Calculated properties

Compound	Space group	System	Theory	Remark	Result
α-quartz silica	P3₂21	chromium atom occupying a silicon lattice site, total magnetic moment 1 μB for q = +1 and 2 μB for q = 0	HISS	-	offset ΔQ of the potential energy curve minima for charge states +1 and 0 1.53 amu^½ Å; maximum ionic displacement between the +1 and 0 charge states 0.11 Å
monoclinic hafnium oxide	P2₁/c	carbon atom occupying an oxygen lattice site, 3-fold Hf-coordinated O site, mean distance 2.08 Å, total magnetic moment 0 μB for q = +6 and 1 μB for q = +5	HISS	it has rearranged away from the named sites; one charge is never the lowest (negative U); an unsure charge correction	offset ΔQ of the potential energy curve minima for charge states +6 and +5 3.27 amu^½ Å; maximum ionic displacement between the +6 and +5 charge states 0.26 Å